Simulation summary

According to DFT (PBEsol), O substituting for N (next to 3 In and 3 Sc) in InScAlN3 [P3m1] (8.33% O) has a computed widest gap near the Fermi level of 1.752 eV and a computed gap between filled and empty levels of 0.000 eV.